DFT results

A sheet of NbPo2H in R3m (1 layer) was studied in rev-vdW-DF2, where its E_vac − E_CBM equals 3.42 eV.

Within r2SCAN+SOC, Se substituting for Te (site 2 of 2) in Sn2AsTe in P-3m1 (1 in 9) (remark: doubtful: it includes the strain energy of another functional's geometry) is found to have a substitution energy E_sub of -0.30 eV.

Within DFT (PBEsol), orthorhombic Pt1 Ru6 Ta5 in Immm is found to have a near-Fermi-level density of states (DOS, window half-width ≈ 0.4 eV) of 0.620 states/eV per atom.

Within r2SCAN+rVV10, monoclinic Mg2 S3 Te1 Zn2 in Cm is found to have an atomic volume of 23.0 Å3/atom.

tetragonal Cd7 Na1 O8 in P4/mmm (long dopant–dopant distance) was studied in HISS (remark: doubtful: it includes the strain energy of another functional's geometry), where its pair interaction energy E_int (negative values indicate attraction) equals 0.195 eV.

Within MVS, tetragonal Ga1 Pt1 Si1 in P4/nmm is found to have a near-Fermi-level density of states (DOS, window half-width ≈ 0.2 eV) of 0.325 states/eV per atom.

Within HSE06 hybrid DFT, the (111) surface of cubic Br6 Cs2 U1 in Fm-3m (d_slab = 19.1 Å) is found to have a theoretical energy band gap of 3.06 eV.

Within PBEsol+DMFT, a neutral Cu vacancy in Cu2Cr3SbSe8 in R-3m (28-atom cell) is found to have a largest long-lived d-shell local moment in the paramagnetic state of 3.211 μ_B and a largest instantaneous d-shell magnetic moment of 3.436 μ_B.

Within AM05, the C_{Ge} defect in monoclinic Ge1 Si5 in P2 (substituted fraction x = 1/8) is found to have a theoretical width of the largest electronic gap close to E_F of 0.377 eV and a theoretical energy gap between occupied and unoccupied states of 0.377 eV.

orthorhombic Au4 Cu3 Ni1 in Pmmm was studied in HSE06 hybrid DFT, where its near-Fermi-level density of states (DOS, window half-width ≈ 0.4 eV) equals 0.276 states/eV per atom.

Within optB86b-vdW, triclinic Ba2 Pd4 S7 Sb1 in P1 (long dopant–dopant distance) (remark: doubtful) is found to have a M_tot per cell of 0.332 μ_B and a maximum local spin moment of 0.076 μ_B.

Within SevenNet-0 (machine-learned potential), the neutral V_{La} defect (7-fold site) in orthorhombic La3 Sn2 Zn2 in Immm (35-atom supercell, referenced to the pure elements) is found to have a formation energy of 1.91 eV.

Cl substituting for N in LaRh2B2N in I4/mmm (1 in 5) was studied in r2SCAN+D3(BJ)-ATM, where its near-Fermi-level density of states (DOS, window half-width ≈ 0.4 eV) equals 0.226 states/eV per atom.

The (110) surface of VB in I41/amd (6.3 Å film) was studied in r2SCAN meta-GGA, where its mean NN distance equals 1.975 Å, its separation of the film's two opposite outermost atomic planes equals 5.170 Å and its shortest interatomic distance d_min equals 1.753 Å.

Within r2SCAN meta-GGA, the H_{O} defect (site 2 of 3) in double perovskite Ca₃TeO₆ (substituted fraction x = 1/24) is found to have a M_tot per cell of 1 μ_B and a maximum local spin moment of 0.141 μ_B.

Within r2SCAN+SOC, a substitutional vanadium impurity at the titanium site in tetragonal Mo5 Nb2 Ti1 in I4/mmm (substituted fraction x = 1/4) is found to have a near-Fermi-level density of states (DOS, window half-width ≈ 0.4 eV) of 0.710 states/eV per atom.